DFT results

r2SCAN gives LuCrOS2 [C2/m] a distance to the convex hull of 53 meV per atom, an E_coh of 5.51 eV atom⁻¹ and a mass density of 6.65 g/cc.